DFT results

52° (-8 -3 1)/(4 1 1) asymmetric grain boundary in θ-CuAl2 by RPBE (remark: not checked against measurements) => GB energy 0.49 J/m^2